First-principles data

| Compound | Symmetry | System | Method | Result |
|---|---|---|---|---|
| Ag7Al5Y | C2 | point defect Ge_Al (next to 6 Ag and 4 Al), 1 in 10 | r2SCAN meta-GGA | a-axis length 10.67 Å; b-axis lattice constant 9.160 Å; lattice parameter c 5.370 Å; average distance from the dopant site to its 10 nearest neighbors 2.869 Å; volume change per atom 0.420 % |
| La4SnSe3 | I4/mmm | - | PET-MAD-S 1.6 (machine-learned potential) | VRH shear modulus G 27.59 GPa; aggregate Young's modulus Y (VRH) 72.12 GPa; second-order elastic constant C11 137.5 GPa; second-order elastic constant C12 24.73 GPa; second-order elastic constant C13 22.44 GPa; second-order elastic constant C33 145.5 GPa |
| Pt4S3Se7Ti | P3m1 | point defect Vac_Se⁰ (site 1 of 7), 45-atom cell | r²SCAN+D3(BJ) | mean radial displacement of the defect's first coordination shell (positive outward) -0.002 Å; largest displacement magnitude among host-lattice atoms 0.137 Å |
| BaBi2O4 | R-3m | free-standing 2D crystal, 3 layers | rVV10 | cleavage energy 0.43 J m-2 |
| NbO10Ta2V | Amm2 | point defect Va_O⁰ (site 4 of 6), 28-atom cell | HSE06 hybrid DFT | calculated width of the largest electronic gap close to E_F 2.483 eV; calculated highest occupied to lowest unoccupied eigenvalue gap 2.483 eV; cell spin magnetic moment 2 μ_B; largest local magnetic moment (spin contribution) 0.780 μ_B |
| AlFe4W | F-43m | point defect Al_Fe⁰, 24-atom cell | MGGAC | density of states within about 0.4 eV of the Fermi energy 0.592 states/eV per atom; spin polarisation near the Fermi level 9.76 %; cell spin magnetic moment 30.5 μ_B; largest local magnetic moment (spin contribution) 2.480 μ_B |
| C2GaZnZr4 | P-6m2 | - | EV93 | density of states within about 0.2 eV of the Fermi energy 0.619 states/eV per atom |
| CdMg2MnS2Te2 | Cm | - | r2SCAN meta-GGA | total magnetic moment per atom 0.62 μB per atom |
| Ca2InZn7 | P-4m2 | point defect Ni_Zn (site 3 of 5), 14.3% Ni | r2SCAN meta-GGA | density of states within about 0.4 eV of the Fermi energy 0.488 states/eV per atom |
| CaRuRhC2 | I-4m2 | - | PET-OMAD-S (machine-learned potential) | formation enthalpy 0.04 eV per atom |
| Al6Pt2TaTi3 | P3m1 | - | r2SCAN meta-GGA | crystallographic density D_x 7.805 g/cm³; mean distance to the closest neighbouring atom 2.650 Å; a-axis length 5.163 Å; lattice parameter c 8.077 Å; mean separation ⟨d⟩ between tantalum and its 16 closest neighbors 3.008 Å; mean separation ⟨d⟩ between titanium and its 16 closest neighbors 3.018 Å |
| V-phase AlSc2Si2 | - | point defect B_i⁰, 30-atom cell | mBEEF | density of states within about 0.4 eV of the Fermi energy 0.348 states/eV per atom |